According to DFT (PBE), HfTaTiVSi8 in Cm (remark: doubtful: it includes the strain energy of another functional's geometry) has an enthalpy of mixing ΔH_mix from the Cm end members Hf2TiVSi8 and Ta2TiVSi8 of 0.305 meV per atom.